C54 TiGe₂(100) slab, 3.7 Å thick layer / DFT (r2SCAN) / work function 4.14 eV
Cs5AgSe2S in Cm / DFT-PBE / energy of formation -0.86 eV per atom
beta-Ge3N4 in P63/m / PET-OMAD-S (machine-learned potential) / energy of formation -0.20 eV per atom [measured: Ge3N4 (phase not stated): formation enthalpy -65.3 kJ/mol (298 K)]
trigonal Sb₂STe₂ in P3m1, trigonal, Cl_{S} center (site 2 of 3), 1 in every 9 substituted / PBEsol+D3 (remark: doubtful: it includes the strain energy of another functional's geometry) / substitution energy -0.37 eV
monoclinic ordered ZnGe₀.₅Si₀.₅N₂ in Pc, monoclinic, V_{Si}× center, 32 atoms/cell / mBJ (remark: doubtful) / calculated widest gap near the Fermi level 1.740 eV
trigonal ordered Cd₀.₅Hg₀.₅S(11-20) slab in P3m1, trigonal, 4.2 Å thick layer / HSE06@PBE / ionization potential 6.51 eV
wurtzite AlAs in P63mc, (10-10) surface, 6.9 Å film / DFT-PBEsol / mean distance to the nearest neighbour 2.411 Å / distance between the film's outermost nuclei 5.148 Å / shortest distance between two atoms 2.371 Å
3R-MoSe₂ in R3m, rhombohedral, nanosheet, 4L / PBE+D3(BJ) / mean distance to the nearest neighbour 2.527 Å / height between the outermost atoms 22.39 Å / mean spacing of the layers 6.348 Å